Calculated properties

| Compound | Symmetry | Method | Result | expt. |
|---|---|---|---|---|
| gamma-S | - | hybrid DFT (HSE06) | calculated Eg^dir 3.13 eV; calculated E_gap with SO coupling 3.11 eV | S (Fddd): band gap 2.65 eV (298 K) |
| Br1 F2 K1 | R-3m | hybrid DFT (HSE06) | calculated Eg^dir 4.40 eV; calculated E_gap with SO coupling 4.16 eV; calculated minimum direct band gap with spin-orbit coupling 4.24 eV | - |
| Li1 Np3 O12 Tl2 | R-3m | hybrid DFT (HSE06) | calculated Eg^dir 2.60 eV; calculated E_gap with SO coupling 2.16 eV; calculated minimum direct band gap with spin-orbit coupling 2.18 eV | - |
| Cl6 Cu1 Hg1 Rb2 | I4/mmm | hybrid DFT (HSE06) | calculated Eg^dir 2.19 eV; calculated E_gap with SO coupling 2.13 eV | - |